[r2SCAN+U] BiFeO5Zn (P2_1/c): average Bader volume of Bi = 13.6 Å^3, average Bader volume of Zn = 10.7 Å^3, average Bader volume of Fe = 9.2 Å^3, average Bader volume of O = 15.3 Å^3
[r²SCAN] TiYZn4 (F-43m): average Bader volume of Y = 15.8 Å^3, average Bader volume of Ti = 15.1 Å^3, average Bader volume of Zn = 17.7 Å^3
[r²SCAN] MnNi12Si3 (P4/mmm): average Bader volume of Mn = 9.9 Å^3, average Bader volume of Ni = 10.6 Å^3, average Bader volume of Si = 10.8 Å^3
[r²SCAN] Y2RhPt3Al4 (P-4m2): average Bader volume of Y = 15.4 Å^3, average Bader volume of Rh = 24.1 Å^3, average Bader volume of Pt = 32.8 Å^3, average Bader volume of Al = 6.8 Å^3
[r2SCAN+rVV10] C16H15NO2S (P-1): average Bader volume of C = 9.0 Å^3, average Bader volume of H = 6.8 Å^3, average Bader volume of O = 16.6 Å^3, average Bader volume of N = 17.2 Å^3, average Bader volume of S = 21.0 Å^3
[r2SCAN+rVV10] ClSeZr (Pmmn): average Bader volume of Zr = 13.7 Å^3, average Bader volume of Se = 29.1 Å^3, average Bader volume of Cl = 29.2 Å^3
[r2SCAN+rVV10] C16H12FeN6S4 (P2_1/c): average Bader volume of Fe = 9.4 Å^3, average Bader volume of C = 10.7 Å^3, average Bader volume of N = 17.5 Å^3, average Bader volume of H = 5.4 Å^3, average Bader volume of S = 28.6 Å^3
[r²SCAN] B2CaS4 (P2_1/c): average Bader volume of Ca = 14.3 Å^3, average Bader volume of B = 3.6 Å^3, average Bader volume of S = 26.0 Å^3
[r²SCAN] CaCu6Sb4 (P-6): average Bader volume of Ca = 14.4 Å^3, average Bader volume of Cu = 14.2 Å^3, average Bader volume of Sb = 25.7 Å^3
[r2SCAN+rVV10] C17H9F4N (P-1): average Bader volume of C = 9.7 Å^3, average Bader volume of H = 6.5 Å^3, average Bader volume of N = 16.9 Å^3, average Bader volume of F = 14.9 Å^3
[r²SCAN] Co4CuInSe8 (F-43m): average Bader volume of Cu = 16.2 Å^3, average Bader volume of Co = 10.5 Å^3, average Bader volume of In = 20.2 Å^3, average Bader volume of Se = 23.5 Å^3
[r2SCAN+rVV10] BrCaCl3Rb2 (Immm): average Bader volume of Rb = 30.7 Å^3, average Bader volume of Ca = 12.5 Å^3, average Bader volume of Br = 38.1 Å^3, average Bader volume of Cl = 38.6 Å^3
[r2SCAN+rVV10] AgSe (Cmcm): average Bader volume of Ag = 22.0 Å^3, average Bader volume of Se = 26.8 Å^3
[r2SCAN+rVV10] rhombohedral O8P2Pb3: average Bader volume of Pb = 19.5 Å^3, average Bader volume of P = 2.8 Å^3, average Bader volume of O = 13.7 Å^3
[r²SCAN] AgKO8S2 (P-1): average Bader volume of K = 20.3 Å^3, average Bader volume of Ag = 15.6 Å^3, average Bader volume of S = 3.7 Å^3, average Bader volume of O = 15.9 Å^3
[r2SCAN+U] CoNiO12V4 (P1): average Bader volume of Ni = 8.9 Å^3, average Bader volume of Co = 9.2 Å^3, average Bader volume of V = 7.4 Å^3, average Bader volume of O = 15.6 Å^3